ordered In₀.₇₅Ga₀.₂₅P (space group P3m1, No. 156), neutral P monovacancy (site 3 of 8), 48-atom cell, from the pure elements | MACE-MPA-0 (machine-learned potential) | defect formation energy 2.72 eV